YCo₄Sn₆ (001) surface (space group #121), d_slab = 9.3 Å | DFT (LDA) | work function φ: 4.85 eV